Simulation summary

monoclinic Sc2AgF8 (C2/m) by PBEsol -> density of states within about 0.4 eV of the Fermi level 0.204 states/eV per atom, shear modulus (Hill average) 31.80 GPa, Young's modulus (Hill average) 83.68 GPa, Poisson's ratio (Hill average) 0.316, longitudinal speed of sound in a polycrystal 5.315 km/s, transverse speed of sound in a polycrystal 2.757 km/s